Computed values

Calculations on NaReN2 (R3m) (temperature: 300) with r²SCAN yield a free path beyond which half of the heat is carried at 300 K by the Boltzmann equation in r2SCAN of 110.2 nm.

With r²SCAN+rVV10, we obtain for Cs2 Ni3 S4 (P6_3/mmc) a free path beyond which half of the heat is carried at 300 K by the Boltzmann equation in r2SCAN of 25.2 nm, a mean lattice thermal conductivity with one isotope of each element at 300 K by the Boltzmann equation in r2SCAN of 3.26 W/(m K), a share of the heat-carrying phonons' scattering that is by four-phonon collisions at 300 K by the Boltzmann equation in r2SCAN of 8 % and a lattice thermal conductivity in its best direction at 300 K by the Boltzmann equation in r2SCAN of 4.36 W/(m K).

With r²SCAN, we obtain for Ac2 La4 O6 Te3 (I4/mmm) (temperature: 300) a free path beyond which half of the heat is carried at 300 K by the Boltzmann equation in r2SCAN of 21.9 nm.

Calculations on C3 Ca3 N3 Rh1 (P6_3/m) (temperature: 300) with r²SCAN yield a free path beyond which half of the heat is carried at 300 K by the Boltzmann equation in r2SCAN of 15.8 nm.